MnRhGa in P6_3/mmc by r²SCAN → resistivity times mean free path along worst axis 19.2 ×10⁻¹⁶ Ω m², spin polarisation of current -7 %
Rb3SiTe3 in C2/m by r2SCAN+rVV10 shifted to the HSE06 gap → refractive index at long wavelengths 2.18, electronic permittivity 4.74, refractive index at 589 nm 2.34, birefringence at long wavelengths 0.102, birefringence at 589 nm 0.122, Abbe number 8.2
LiSr2NH2 in Pnma by r²SCAN → quadrupole coupling size (N) 0.880 MHz, highest NQR line (N) 0.811 MHz
Zn2V3O8 in P6_3mc by r2SCAN+U → electron density of states mass 7.8 m_e, effective density of conduction states at 300 K 5.5e+20 per cm³, distance to the next conduction band of its spin 0.00 eV, distance to the conduction bottom of the other spin 0.60 eV, hole mass 6.7 m_e, hole density of states mass 7.9 m_e